compound, space group, method, volume [Å³ per atom]
GePtTa, "P2₁/m, #11", r2SCAN+SOC, 16